{"formula": "Ti4CSb", "sg": "C2/c", "xc": "r²SCAN", "Ti 3d projected DOS at the Fermi level (states/eV per Ti atom)": 0.90, "C 2p projected DOS at the Fermi level (states/eV per C atom)": 0.068, "Sb 5s projected DOS at the Fermi level (states/eV per Sb atom)": 0.015, "Sb 5p projected DOS at the Fermi level (states/eV per Sb atom)": 0.083}
{"formula": "Sr2PdGa3Ge4", "sg": "P-4m2", "xc": "r²SCAN", "imaginary part of the interband dielectric function at 0.5 eV": 82, "imaginary part of the interband dielectric function at 0.75 eV": 50, "imaginary part of the interband dielectric function at 1 eV": 32, "imaginary part of the interband dielectric function at 1.25 eV": 23, "imaginary part of the interband dielectric function at 1.5 eV": 19, "imaginary part of the interband dielectric function at 2 eV": 21}
{"formula": "Mg6IrAg2", "sg": "P-3m1", "xc": "r²SCAN", "NN Mg–Ir separation [angstrom]": 2.62, "NN Mg–Ag separation [angstrom]": 2.76}
{"formula": "BaAgZn2", "sg": "R3m", "xc": "r²SCAN", "C_abs/V of a small sphere in water (400–700 nm) [μm²/μm³]": 33, "C_abs/V of a small sphere in water (700–1350 nm) [μm²/μm³]": 5.2}
{"formula": "Ti6GaSb (titanium gallium antimonide)", "sg": "Pm-3, cubic", "xc": "r²SCAN", "bandgap calculated with spin–orbit coupling (SOC) [eV]": 0.00}
{"formula": "Nb6CrGa", "sg": "Pm-3", "xc": "r²SCAN", "Nb 4d PDOS per atom integrated over occupied states": 4.3, "barycentre of the filled part of the Nb 4d band referenced to the Fermi energy [eV]": -1.90, "Cr 3d PDOS per atom integrated over occupied states": 4.9, "barycentre of the filled part of the Cr 3d band referenced to the Fermi energy [eV]": -1.82, "Ga 4s PDOS per atom integrated over occupied states": 1.0, "barycentre of the filled part of the Ga 4s band referenced to the Fermi energy [eV]": -7.09}
{"formula": "Ti4SnC2As", "sg": "P-6m2", "xc": "r²SCAN", "V/N [Å3/atom]": 14.1}
{"formula": "Hf4InAlC2 (hafnium indium aluminum carbide)", "sg": "P-3m1, trigonal", "xc": "r²SCAN", "Hf 5d PDOS per atom integrated over occupied states": 2.9, "barycentre of the filled part of the Hf 5d band referenced to the Fermi energy [eV]": -2.71, "In 5s PDOS per atom integrated over occupied states": 1.1, "barycentre of the filled part of the In 5s band referenced to the Fermi energy [eV]": -5.47, "In 5p PDOS per atom integrated over occupied states": 2.3, "barycentre of the filled part of the In 5p band referenced to the Fermi energy [eV]": -2.64}
{"formula": "Y4CBiSb", "sg": "Cmcm, orthorhombic", "xc": "r²SCAN+rVV10", "net spin moment with SOC [μB per formula unit]": 1.00}
{"formula": "VMnCo2 intermetallic", "sg": "P4/mmm, tetragonal", "xc": "r²SCAN", "V/N [Å3/atom]": 11.9}
{"formula": "La3AuO6 (lanthanum gold oxide)", "sg": "P2/m, monoclinic", "xc": "r²SCAN", "m_h* (3° from c) [m_0]": 1.2, "effective mass of holes in the b direction [m_0]": 1.6, "hole effective mass at 3° from the a* axis [m_0]": 13}
{"formula": "CaAg4Ge2", "sg": "Cmmm", "xc": "r²SCAN", "ΔH_f [eV atom⁻¹]": -0.20}
{"formula": "Ga7Se10", "sg": "R32", "xc": "r²SCAN+rVV10", "hole effective mass in the ab plane [m_0]": 6.5, "hole effective mass along c [m_0]": 4.7}
{"formula": "K4BaV2S8 (potassium barium vanadium sulfide)", "sg": "Ibam, orthorhombic", "xc": "r²SCAN+rVV10 shifted to the HSE06 gap", "long-wavelength refractive index": 2.27, "electronic dielectric constant": 5.15, "refractive index n (λ = 589 nm)": 2.52, "long-wavelength Δn": 0.070, "birefringence value (Δn) at λ = 589 nm": 0.082, "direct absorption edge (α = 1 μm⁻¹) [eV]": 2.58}
{"formula": "BaInSn intermetallic", "sg": "P6_3/mmc, hexagonal", "xc": "r²SCAN", "L* value": 77, "CIELAB a* (+ red, − green)": 1, "CIELAB b*": 3, "chroma C*": 3}
{"formula": "TlGeIBr2", "sg": "Cm, monoclinic", "xc": "r²SCAN+rVV10", "m_h* (21° from c) [m_0]": 0.088, "hole mass transverse to that direction [m_0]": 0.17}